Q: What does transition-state theory on r2SCAN+rVV10 give for dicarbonyl(methylcyclopentadienyl)(nitrosyl)molybdenum adsorbed on a full inhibitor layer of aniline (bound by aniline + OH* → C6H6N* + H2O; 4.5 per nm²), less one molecule per cell, on a-Al2O3 (7.2 OH/nm²) (1.11 nm² supercell, gas pressure 10 Pa) (remark: not checked against measurements; one patch of a glass that a learned potential made; the slab has a lower form; with estimated vibrations)?
A: The log10(equilibrium coverage) of the molecularly adsorbed species at 250 °C, as a fraction of sites and with reactions neglected is -8.6.

Q: What does transition-state theory on rev-vdW-DF2//r2SCAN+rVV10 give for bis(ethylcyclopentadienyl)ruthenium adsorbed on a full inhibitor layer of butanethiol (bound by BuSH + OH* → C4H9S* + H2O; 3.1 per nm²), less one molecule per cell, on a-Ta2O5 (4.7 OH/nm²) (1.27 nm² supercell, gas pressure 10 Pa) (remark: not checked against measurements; one patch of a glass that a learned potential made; the slab has a lower form; with estimated vibrations)?
A: The log10(equilibrium coverage) of the molecularly adsorbed species at 250 °C, as a fraction of sites and with reactions neglected is -3.1.

Task: estimate the transition-state theory on ωB97M-V//r2SCAN+rVV10 result for dimethylbis(methylcyclopentadienyl)hafnium adsorbed on a full inhibitor layer of (dimethylamino)trimethylsilane (bound by SiMe3(NMe2) + H* → SiC3H9* + C2H7N; 2.5 per nm²), less one molecule per cell, on a-HfO2 (6.7 OH/nm²) (1.19 nm² supercell, gas pressure 10 Pa) (remark: not checked against measurements; one patch of a glass that a learned potential made; with estimated vibrations).
Answer: log10(equilibrium coverage) of the molecularly adsorbed species at 250 °C, as a fraction of sites and with reactions neglected -3.4

Task: estimate the transition-state theory on r2SCAN+rVV10 result for pinacolborane adsorbed on bare W(110) (1.13 nm² cell, gas at 10 Pa).
Answer: log10(equilibrium coverage) of the molecularly adsorbed species at 250 °C, as a fraction of sites and with reactions neglected 0.0

Task: estimate the transition-state theory on r2SCAN+rVV10 result for MoCl5 adsorbed on a full inhibitor layer of butanethiol (bound by BuSH → C4H9S* + ½ H2; 5.6 per nm²), less one molecule per cell, on pristine TiN(100) (1.78 nm² supercell, gas pressure 10 Pa) (remark: not checked against measurements; the adsorbed precursor is ionized, so this holds only at about one per cell; the reference layer relaxed to a lower form; with estimated vibrations).
Answer: log10(equilibrium coverage) of the molecularly adsorbed species at 400 °C, as a fraction of sites and with reactions neglected -5.2

Q: What does transition-state theory on rev-vdW-DF2//r2SCAN+rVV10 give for NH3 adsorbed on a full inhibitor layer of bis(dimethylamino)dimethylsilane (bound by SiMe2(NMe2)2 + H* → SiC4H12N* + C2H7N; 0.7 per nm²) on methylated amorphous SiO2 with 2.8 × 10¹⁴ Si-CH3/cm² and 1.4 × 10¹⁴ OH/cm² (SiOCH model) (1.45 nm² supercell, gas pressure 10 Pa) (remark: r2SCAN+rVV10 missed its lab check on layers' densities and losses; one patch of a glass that a learned potential made; the slab may have a lower form)?
A: The log10(equilibrium coverage) of the molecularly adsorbed species at 250 °C, as a fraction of sites and with reactions neglected is -7.2.

Q: What does transition-state theory on optB88-vdW//r2SCAN+rVV10 give for tetrakis(dimethylamido)hafnium adsorbed on a full inhibitor layer of butanethiol (bound by BuSH + OH* → C4H9S* + H2O; 4.1 per nm²), less one molecule per cell, on amorphous MoO3 with 4.1 OH/nm² (model of the native oxide on Mo) (1.46 nm² supercell, gas pressure 10 Pa) (remark: not checked against measurements; one patch of a glass that a learned potential made; with estimated vibrations)?
A: The log10(equilibrium coverage) of the molecularly adsorbed species at 250 °C, as a fraction of sites and with reactions neglected is -3.1.

Task: estimate the transition-state theory on HSE06-D3(BJ)//r2SCAN+rVV10 result for BCl3 adsorbed on Si(100)-p(2×2) (bare surface, buckled dimers) (1.18 nm² supercell, gas pressure 10 Pa) (remark: not checked against measurements).
Answer: log10(equilibrium coverage) of the molecularly adsorbed species at 250 °C, as a fraction of sites and with reactions neglected -1.8

Task: estimate the transition-state theory on ωB97M-V//r2SCAN+rVV10 result for PH3 adsorbed on amorphous Si2N2O slab bearing NH2 (1.7 nm⁻²), OH (3.4 nm⁻²) and NH (3.4 nm⁻²) (1.18 nm² supercell, gas pressure 10 Pa) (remark: not checked against measurements; one patch of a glass that a learned potential made; the slab has a lower form).
Answer: log10(equilibrium coverage) of the molecularly adsorbed species at 250 °C, as a fraction of sites and with reactions neglected -7.4

Task: estimate the transition-state theory on ωB97M-V//r2SCAN+rVV10 result for HfCl4 adsorbed on a full inhibitor layer of 1,2,4-triazole (bound by triazole + NH2* → C2H2N3* + NH3; 3.4 per nm²) on amorphous Si3N4 with 4.3 NH2 and 4.3 NH per nm² (1.16 nm² cell, gas at 10 Pa) (remark: not checked against measurements; one patch of a glass that a learned potential made; the slab has a lower form; with estimated vibrations).
Answer: log10(equilibrium coverage) of the molecularly adsorbed species at 250 °C, as a fraction of sites and with reactions neglected 0.0

Q: What does transition-state theory on r2SCAN+rVV10 give for HfCl4 adsorbed on a full inhibitor layer of pyridine (bound by pyridine → C5H4N* + ½ H2; 4.7 per nm²) on clean Cu(111) surface (1.48 nm² supercell, gas pressure 10 Pa) (remark: not checked against measurements; with estimated vibrations)?
A: The log10(equilibrium coverage) of the molecularly adsorbed species at 250 °C, as a fraction of sites and with reactions neglected is -9.8.

Q: What does transition-state theory on optB88-vdW//r2SCAN+rVV10 give for (1,3-cyclohexadiene)(p-cymene)ruthenium adsorbed on a full inhibitor layer of acetylacetone (enol) (bound by Hacac → C5H7O2* + ½ H2; 2.5 per nm²), less one molecule per cell, on clean Ru(0001) surface (1.57 nm² supercell, gas pressure 10 Pa) (remark: not checked against measurements; with estimated vibrations)?
A: The log10(equilibrium coverage) of the molecularly adsorbed species at 250 °C, as a fraction of sites and with reactions neglected is -4.5.

Q: What does transition-state theory on optB88-vdW//r2SCAN+rVV10 give for RuO4 adsorbed on Cu2O(100) slab with 5.6 bridge-bonded OH per nm² (native Cu oxide model) (1.43 nm² supercell, gas pressure 10 Pa) (remark: not checked against measurements; an electron probably moves on adsorption; its electronic state is in doubt)?
A: The log10(equilibrium coverage) of the molecularly adsorbed species at 250 °C, as a fraction of sites and with reactions neglected is 0.0.

Q: What does transition-state theory on optB88-vdW//r2SCAN+rVV10 give for bis(diethylamino)silane adsorbed on a full inhibitor layer of butanethiol (bound by BuSH → C4H9S* + ½ H2; 5.9 per nm²) on clean Mo(110) surface (1.54 nm² supercell, gas pressure 10 Pa) (remark: not checked against measurements; with estimated vibrations)?
A: The log10(equilibrium coverage) of the molecularly adsorbed species at 250 °C, as a fraction of sites and with reactions neglected is -8.9.

Q: What does transition-state theory on HSE06-D3(BJ)//r2SCAN+rVV10 give for (dimethylamino)trimethylsilane adsorbed on a-TiO2 (4.1 OH/nm²) (1.46 nm² supercell, gas pressure 10 Pa) (remark: not checked against measurements; one patch of a glass that a learned potential made)?
A: The log10(equilibrium coverage) of the molecularly adsorbed species at 250 °C, as a fraction of sites and with reactions neglected is -3.8.

Task: estimate the transition-state theory on rev-vdW-DF2//r2SCAN+rVV10 result for bis(dimethylamino)dimethylsilane adsorbed on amorphous WO3 with 4.1 OH/nm² (model of the native oxide on W) (1.46 nm² supercell, gas pressure 10 Pa) (remark: not checked against measurements; one patch of a glass that a learned potential made).
Answer: log10(equilibrium coverage) of the molecularly adsorbed species at 250 °C, as a fraction of sites and with reactions neglected -8.2